First-principles data

[r2SCAN+rVV10] free-standing (010) slab of polar orthorhombic (Pca21) HfO2 with 6 cation layers, polar axis c, with 1 H2O taken up on each face per 26 Å² cell (remark: not checked against measurements): effective CN in cation plane 1, numbered from the surface inward and averaged over both faces = 6.1, effective CN in cation plane 2, numbered from the surface inward and averaged over both faces = 6.8, effective CN in cation plane 3, numbered from the surface inward and averaged over both faces = 6.9
[r2SCAN+rVV10] vacuum-separated Hf0.5Zr0.5O2 (-101) slab containing 8 cation layers and constructed from the monoclinic structure (space group P21/c), Hf and Zr in alternate planes, with 2 × (O replaced by 2 F) on each face per 35 Å² cell (remark: not checked against measurements): effective CN in cation plane 1, numbered from the surface inward and averaged over both faces = 5.8, effective CN in cation plane 2, numbered from the surface inward and averaged over both faces = 6.7, effective CN in cation plane 3, numbered from the surface inward and averaged over both faces = 6.7, effective CN in cation plane 4, numbered from the surface inward and averaged over both faces = 6.7
[r2SCAN+rVV10] free-standing (111) slab of polar orthorhombic (Pca21) ZrO2 with 5 cation layers, polar axis c, with 4 H2O taken up on each face per 46 Å² cell (remark: not checked against measurements): effective co-ordination number of cation layer 1, counting inwards from the face with positive bound polarisation charge = 6.4, effective co-ordination number of cation layer 2, counting inwards from the face with positive bound polarisation charge = 6.4, effective co-ordination number of cation layer 3, counting inwards from the face with positive bound polarisation charge = 6.5, effective co-ordination number of cation layer 4, counting inwards from the face with positive bound polarisation charge = 6.5, effective co-ordination number of cation layer 5, counting inwards from the face with positive bound polarisation charge = 6.7